DFT results

| formula | case | method | remark | result |
|---|---|---|---|---|
| bare θ-TaN(0001), ending in Ta | surface Ta atom (bonded to 3 N, and to O of the adsorbate; level with the adsorbate-free surface's top heavy atom; one of 6 alike) beside reacted RuO4 (split into Ru (on Ta) and 4 × O (on Ta)), coverage 1.12 per nm² | RPBE ΔSCF on r²SCAN+rVV10 geometries | its lab check passed, but had no case like this; the surface is metastable, as it has a lower form; its calibration, in a metal, may not carry over; other products may be lower | core-level Ta 4f7/2 binding energy (from the Fermi level, calibrated to one measured line) 22.98 eV |
| clean Ta(110) | surface Ta atom (bonded to H and 10 Ta, and to C of the adsorbate; 0.1 Å above the adsorbate-free surface's top heavy atom; one of 5 alike) beside reacted AlMe3 (split into C2H5Al (on Ta), H (on Ta) and CH3 (on Ta)), coverage = 0.81/nm2 | r²SCAN ΔSCF on r²SCAN+rVV10 geometries | its lab check passed, but had no case like this; other products may be lower | core-level Ta 4f7/2 binding energy (from the Fermi level, calibrated to one measured line) 22.03 eV; core-level Ta 4f7/2 binding-energy shift (relative to the substrate's own line) 0.47 eV; initial-state part of the Ta 4f7/2 shift (relative to the substrate's own line) 0.55 eV; final-state (screening) part of the Ta 4f7/2 shift (relative to the substrate's own line) -0.08 eV |